DFT results

| Compound | Theory | Nearest surface Ir distance from adsorbate C [angstrom] | Nearest surface Ir distance from adsorbate O [angstrom] | Largest O-C bond length inside the adsorbate [angstrom] | Longest C-C bond length in the adsorbate [angstrom] |
|---|---|---|---|---|---|
| OC(O)CCO adsorbate on Ir(100) | rev-vdW-DF2 | 2.12 | 2.14 | 1.38 | 1.51 |